1. TiBi$_2$O$_5$ in Cmc2$_1$: r2SCAN shear modulus 39 GPa, Young's modulus 88 GPa
2. SnSrO$_2$ in C2/c: HSE06 hole Fermi surface complexity factor (HSE06) 1.9, smallest principal hole effective mass (HSE06) 0.57 mₑ, HSE06-calculated hole mass m$_h$ along the highest-mass direction 1.12 mₑ, HSE06 minimum direct VB1–VB2 splitting near the VBM 0.21 eV, assured hole Fermi surface complexity factor (HSE06) 1.9, assured hole density-of-states effective mass (HSE06) 1.13 mₑ